Calculations on Zr(NMe2)4 adsorbed on hydroxylated monoclinic HfO2(-111), with 2.3 terminal OH, 2.3 bridging OH and 2.3 H2O per nm² (associative (non-dissociative) adsorption at 0.76 nm⁻²) with rev-vdW-DF2//r2SCAN+rVV10 (remark: not checked against measurements; at best metastable, as a reacted form is lower in r2SCAN+rVV10) yield an E_ad (negative values indicate attraction to the surface) of -1.16 eV. Calculations on the reaction Si-O + H2 → Si-H + H-O of one molecule with one Si-O bond in organosilicate glass (SiCOH) with two methyl groups to three Si (modelled as Si27C18O45H54) (at one 1.64 Å bond picked for a low transition state, with the attacked Si bonded to 3 O and 1 C, and the leaving O to 2 Si at an angle of 127° to the bond, with the molecule beside it, before it reacts) with r2SCAN+rVV10 (remark: the glass is a bond-switching model) yield a net charge on the attacked Si by Bader partitioning of 3.14 e, a partial charge (Bader) on the leaving O of -1.64 e, a QTAIM charge of the molecule's attacking H atom of -0.01 e and a QTAIM charge of the transferred H atom of 0.01 e. With binary-encounter-Bethe (BEB) theory on Hartree-Fock orbitals with an ωB97M-V threshold, we obtain for gaseous MoBr2(CO)3 (name: dibromotricarbonylmolybdenum) (remark: not checked against measurements; Hartree-Fock's electronic state may differ from DFT's; a ground state's spin is unsure) a k_iz (Maxwellian, T_e = 2 eV) of 5.7e-16 m³/s, a k_iz (Maxwellian, T_e = 3 eV) of 4.3e-15 m³/s, a k_iz (Maxwellian, T_e = 5 eV) of 2.6e-14 m³/s and a k_iz (Maxwellian, T_e = 10 eV) of 1.3e-13 m³/s. With HSE06, we obtain for an Al–vacancy defect pair (Al_Ga–V_Ga) in GaN (gallium(III) nitride) (charge 0, spin 3/2, about Cs symmetry, nucleus: N with 3 Ga at 1.91 to 1.92 Å, 3.49 Å from the atom with the most spin) a ¹⁴N Fermi contact hyperfine constant of 12.7 MHz, a dipolar hyperfine coupling T of ¹⁴N (A∥ = A_iso + 2T) of 10.6 MHz, a C_Q(¹⁴N) of 3.06 MHz, an EFG asymmetry parameter η of 0.06, an integrated spin magnetization in the atom's Voronoi volume of 0.683 electrons and an atomic s spin population ρ_s (PAW sphere) of 0.022 electrons. With HSE06-D3(BJ)//r2SCAN+rVV10, we obtain for the reaction In(acac)2* + F* + Sn(acac)2(g) → In(acac)3* + SnF(acac)(g) at a top In atom (originally bonded to 3 O and 3 F) on fluorinated bixbyite In2O3(111), with 3.4 F per nm² (1.78 nm² cell) (remark: not checked against measurements; a state may be metastable) a reaction energy for uptake of the ligand of 0.27 eV. With rev-vdW-DF2, we obtain for MoH2Cp2 adsorbed on Mo(110) precovered with 1.7 (Cp) per nm² (1.75 nm² cell) a net Bader charge of the adsorbate of -1.64 e, a change in work function due to adsorption of -0.32 eV and a maximum harmonic vibrational wavenumber of the adsorbate of 3151 1/cm. Calculations on the reaction P=O + H2O → P(OH)-OH of one molecule with one P=O bond in Si28B6P4O75 glass (a borophosphosilicate with Si, B and P in the atomic proportions 14:3:2) (at one 1.45 Å bond picked as typical, with the attacked P bonded to O at 1.45, O at 1.56, O at 1.57 and O at 1.61 Å, and the double bond's O to 1 P, before the molecule comes) with r2SCAN+rVV10 (remark: the glass is a bond-switching model) yield a net charge on the attacked P by Bader partitioning of 3.75 e and a Bader charge on the O atom of the double bond of -1.45 e. Calculations on the reaction O-H* + Ru(EtCp)2 → O-Ru(EtCp)* + EtCpH (Ru(EtCp)2 = bis(ethylcyclopentadienyl)ruthenium) at a full inhibitor layer of acetic acid (bound by AcOH + OH* → C2H3O2* + H2O; 3.4 per nm²), less one molecule per cell, on model native oxide of W: a-WO3, 4.1 OH nm⁻² (1.46 nm² periodic slab, gas held at 10 Pa) with transition-state theory on optB88-vdW//r2SCAN+rVV10 (remark: not checked against measurements; from a constrained structure, not a true saddle; its electronic state is in doubt; one patch of a glass that a learned potential made; the separated products may be too high; with estimated vibrations) yield a log10 of net reaction events per site per second at 150 °C, disregarding competing reactions of -4.8, a log10 of net reaction events per site per second at 250 °C, disregarding competing reactions of -3.2 and a log10 of net reaction events per site per second at 350 °C, disregarding competing reactions of -2.7. With r2SCAN+rVV10, we obtain for TaCl5 adsorbed on a full inhibitor layer of aniline (bound by aniline → C6H6N* + ½ H2; 5.4 per nm²), less one molecule per cell, on clean Cu(111) surface (A = 1.48 nm² per cell) (remark: not checked against measurements) an adsorption energy for molecular (undissociated) adsorption, negative if favourable of -0.46 eV. With ωB97M-V/SMD//B3LYP-D4, we obtain for the aqueous-phase reaction of the [B(OH)F2-F]⁻ anion with water to break the B-F bond (3 further explicit waters, in pure water, dissociative path) (remark: this method missed its lab check; no saddle was found, so a constrained structure stands in for it; in ωB97M-V/SMD it lies below a neighboring minimum, so is no barrier from that side) a free energy of the B–O bond-forming/H-transfer transition state TS2 at 25 °C relative to the reactants at infinite separation of 82.4 kJ/mol. Calculations on the aqueous cleavage of the Si-O bond of Si(OH)3-OGa(OH)2(H2O) (a cluster model of a silicate of Ga) by F⁻ (3 further explicit waters, etchant at 1 mol/L, associative path) with r2SCAN-D4/SMD//B3LYP-D4 (remark: this method missed its lab check; the change with temperature is unreliable; a lower path may exist; the metal has fewer neighbors than in many solids, so may react far more easily than its film; the metal may hold too few waters; forms with a further bridge, which can be much lower, were left out) yield a lg(k/s⁻¹) per bond from Eyring theory at 80 °C and c(etchant) = 1 mol/L of 2.2. Calculations on PtAg3 [Pm-3m] with r2SCAN with spin–orbit coupling (remark: not checked against measurements) yield an EPC constant λ of 0.123, a λ_tr of 0.118 and an ω_ln (log-averaged phonon frequency) of 11.3 meV. Calculations on the initial uptake of HfCl4 after the inhibitor butyltrihydroxysilane (100 Pa; a full layer wherever it stays) on pristine W(110) compared to a-SiO2 with a surface OH density of 4.1 per nm² (gas-phase precursor at a pressure of 10 Pa) with transition-state theory on r2SCAN+rVV10 (no better than guessing on published processes) (remark: this method missed its lab check on sticking probabilities; first steps on ideal surfaces, not a film's selectivity; one patch of a glass that a learned potential made; the limits are for a further step that takes 1 s or no time; the slab has a lower form; this approach missed its lab check on selectivity; uptake on SiO2 may be too high; uptake on W(110) is rough) yield a lower limit of log10 of the uptake-rate ratio W(110)/SiO2 at 150 °C of -41.8, a lower limit of log10 of the uptake-rate ratio W(110)/SiO2 at 250 °C of -34.8, a lower limit of log10 of the uptake-rate ratio W(110)/SiO2 at 350 °C of -30.1, an upper limit of the common logarithm of the uptake rate on W(110) divided by that on SiO2, 150 °C of -24.1, an upper limit of the common logarithm of the uptake rate on W(110) divided by that on SiO2, 250 °C of -20.5 and an upper limit of the common logarithm of the uptake rate on W(110) divided by that on SiO2, 350 °C of -18.0. With r2SCAN, we obtain for a freestanding (110) thin film (t = 0.44 nm) of cubic Ag (elemental silver) [Fm-3m, No. 225] (conduction along [001] at 300 K, 3 atomic planes thick) (remark: not checked against measurements) a ballistic conductance per unit width of 5.21 G₀/nm, a ballistic conductance per unit cross-sectional area of 0.928 ×10¹⁵ S/m², an area-normalized ballistic conductance relative to bulk of 1.08 and a conductivity normalised by its bulk value at the same constant τ of 0.936. Calculations on polar orthorhombic (Pca21) Hf0.5Zr0.5O2 with Gd on 3.12% of the cation sites and Ta on 3.12% of the cation sites (zero pressure, single Hf15Zr15GdTaO64 SQS realization, lowest switching path found with all atoms free to move independently, 32 f.u.) with HSE06 on r2SCAN+rVV10 geometries (remark: 4f levels left out) yield a theoretical bandgap (at the transition state) of 5.57 eV. With r2SCAN+rVV10 on rescaled r2SCAN geometries, we obtain for the bound H–vacancy pair, with the vacancy on the Ir site, in tetragonal IrO2 (iridium dioxide) [P42/mnm, No. 136] (hydrogen absorbed from gaseous H2 at a site bordered by 1 O, counting the cost of creating the vacancy by moving one Ir to its elemental phase) (remark: not checked against measurements) an E_sol (no ZPE) of 2.08 eV and a solution energy with zero-point vibrational energy (ZPVE) evaluated at the r2SCAN level of 2.24 eV.